Simulation summary

In$_{2}$Se$_{2}$Cl in No. 160 was studied in a learned potential, on a structure that the potential relaxed and DFT didn't, where its volume by a learned potential, on a structure that it relaxed and DFT didn't equals 25.22 Å³ per atom, its formation energy by a learned potential, on a structure that it relaxed and DFT didn't equals -0.712 eV per atom and its energy above rivals by a learned potential, on a structure that it relaxed and DFT didn't equals 139 meV per atom.
Tl$_{2}$ReTcS$_{4}$ in No. 8 was studied in a learned potential, on a structure that the potential relaxed and DFT didn't, where its volume by a learned potential, on a structure that it relaxed and DFT didn't equals 23.94 Å³ per atom, its formation energy by a learned potential, on a structure that it relaxed and DFT didn't equals -0.467 eV per atom and its energy above rivals by a learned potential, on a structure that it relaxed and DFT didn't equals 62 meV per atom.
MgNb$_{3}$N$_{4}$ in No. 194 was studied in a learned potential, on a structure that the potential relaxed and DFT didn't, where its volume by a learned potential, on a structure that it relaxed and DFT didn't equals 10.44 Å³ per atom, its formation energy by a learned potential, on a structure that it relaxed and DFT didn't equals -1.228 eV per atom and its energy above rivals by a learned potential, on a structure that it relaxed and DFT didn't equals 69 meV per atom.
Ir2AlSi in P21/m was studied in a learned potential, on a structure that the potential relaxed and DFT didn't, where its volume by a learned potential, on a structure that it relaxed and DFT didn't equals 14.01 Å³ per atom, its formation energy by a learned potential, on a structure that it relaxed and DFT didn't equals -0.702 eV per atom and its energy above rivals by a learned potential, on a structure that it relaxed and DFT didn't equals 133 meV per atom.
MoCrBeB2 in Cmcm was studied in a learned potential, on a structure that the potential relaxed and DFT didn't, where its volume by a learned potential, on a structure that it relaxed and DFT didn't equals 9.20 Å³ per atom, its formation energy by a learned potential, on a structure that it relaxed and DFT didn't equals -0.308 eV per atom and its energy above rivals by a learned potential, on a structure that it relaxed and DFT didn't equals 99 meV per atom.
Ta2Re2N in R-3m was studied in a learned potential, on a structure that the potential relaxed and DFT didn't, where its volume by a learned potential, on a structure that it relaxed and DFT didn't equals 13.84 Å³ per atom, its formation energy by a learned potential, on a structure that it relaxed and DFT didn't equals -0.410 eV per atom and its energy above rivals by a learned potential, on a structure that it relaxed and DFT didn't equals 288 meV per atom.
Mg$_{2}$Ga$_{2}$C$_{5}$N$_{10}$ in No. 5 was studied in a learned potential, on a structure that the potential relaxed and DFT didn't, where its volume by a learned potential, on a structure that it relaxed and DFT didn't equals 14.57 Å³ per atom, its formation energy by a learned potential, on a structure that it relaxed and DFT didn't equals -0.192 eV per atom and its energy above rivals by a learned potential, on a structure that it relaxed and DFT didn't equals 248 meV per atom.
W$_{3}$IrB$_{6}$ in No. 26 was studied in a learned potential, on a structure that the potential relaxed and DFT didn't, where its volume by a learned potential, on a structure that it relaxed and DFT didn't equals 9.99 Å³ per atom, its formation energy by a learned potential, on a structure that it relaxed and DFT didn't equals -0.209 eV per atom and its energy above rivals by a learned potential, on a structure that it relaxed and DFT didn't equals 117 meV per atom.
W6ReRu in I4/mmm was studied in a learned potential, on a structure that the potential relaxed and DFT didn't, where its volume by a learned potential, on a structure that it relaxed and DFT didn't equals 15.43 Å³ per atom, its formation energy by a learned potential, on a structure that it relaxed and DFT didn't equals 0.109 eV per atom and its energy above rivals by a learned potential, on a structure that it relaxed and DFT didn't equals 130 meV per atom.
LiPd$_{5}$Ge$_{2}$ in No. 140 was studied in a learned potential, on a structure that the potential relaxed and DFT didn't, where its volume by a learned potential, on a structure that it relaxed and DFT didn't equals 14.37 Å³ per atom, its formation energy by a learned potential, on a structure that it relaxed and DFT didn't equals -0.500 eV per atom and its energy above rivals by a learned potential, on a structure that it relaxed and DFT didn't equals 100 meV per atom.
Within a learned potential, on a structure that the potential relaxed and DFT didn't, CaMo2O4 in P-1 is found to have a volume by a learned potential, on a structure that it relaxed and DFT didn't of 12.01 Å³ per atom, a formation energy by a learned potential, on a structure that it relaxed and DFT didn't of -2.354 eV per atom and an energy above rivals by a learned potential, on a structure that it relaxed and DFT didn't of -16 meV per atom.
ZnRh$_{2}$Se$_{4}$ in No. 227 was studied in a learned potential, on a structure that the potential relaxed and DFT didn't, where its volume by a learned potential, on a structure that it relaxed and DFT didn't equals 19.93 Å³ per atom, its formation energy by a learned potential, on a structure that it relaxed and DFT didn't equals -0.611 eV per atom and its energy above rivals by a learned potential, on a structure that it relaxed and DFT didn't equals 23 meV per atom.
Within a learned potential, on a structure that the potential relaxed and DFT didn't, NaGa2Ge2 in P-3m1 is found to have a volume by a learned potential, on a structure that it relaxed and DFT didn't of 22.14 Å³ per atom, a formation energy by a learned potential, on a structure that it relaxed and DFT didn't of -0.032 eV per atom and an energy above rivals by a learned potential, on a structure that it relaxed and DFT didn't of 101 meV per atom.
BeIn$_{4}$ON$_{4}$ in No. 36 was studied in a learned potential, on a structure that the potential relaxed and DFT didn't, where its volume by a learned potential, on a structure that it relaxed and DFT didn't equals 13.88 Å³ per atom, its formation energy by a learned potential, on a structure that it relaxed and DFT didn't equals -0.494 eV per atom and its energy above rivals by a learned potential, on a structure that it relaxed and DFT didn't equals 164 meV per atom.
BiRhSe$_{2}$ in No. 166 was studied in a learned potential, on a structure that the potential relaxed and DFT didn't, where its volume by a learned potential, on a structure that it relaxed and DFT didn't equals 24.08 Å³ per atom, its formation energy by a learned potential, on a structure that it relaxed and DFT didn't equals -0.367 eV per atom and its energy above rivals by a learned potential, on a structure that it relaxed and DFT didn't equals 83 meV per atom.
Within a learned potential, on a structure that the potential relaxed and DFT didn't, Au$_{15}$Si$_{4}$ in No. 220 is found to have a volume by a learned potential, on a structure that it relaxed and DFT didn't of 16.56 Å³ per atom, a formation energy by a learned potential, on a structure that it relaxed and DFT didn't of 0.160 eV per atom and an energy above rivals by a learned potential, on a structure that it relaxed and DFT didn't of 160 meV per atom.